DFT results

compound; space group; functional; result
Sr2MgSi2O7; P-1; DFT (r2SCAN); "mass density 3.97 g/cm³; formation energy with respect to competing phases 55 meV per atom; cohesive energy (E_coh) 6.07 eV per atom"
U₂Co₃Al; P6₃/mmc; DFT (r2SCAN); formation energy -0.2 eV per atom